DFT results

HSE06, on r2SCAN's cells predicts that As2 Cu1 Y1 Zn1 (space group #156) has a pressure coefficient of the HSE06 band gap of -27.0 meV per GPa and a HSE06 bandgap deformation potential dE_g/dlnV of 2.35 eV.